Computed values

* GaN (gallium nitride), Sc–Li complex (ScGa–LiGa), charge 0, spin 1, about Cs symmetry, nucleus: Ga with 4 N at 1.93 to 1.96 Å, 1.96 Å from the atom with the most spin, mean of 2 alike: r2SCAN on HSE06 geometries (remark: the isotropic part lacks core polarization; in a test radical the isotropic part was over 25% off the all-electron value) isotropic hyperfine parameter a(⁶⁹Ga) -49.8 MHz, Ga-69 dipolar hyperfine constant A_dip (A∥ = A_iso + 2A_dip) 1.09 MHz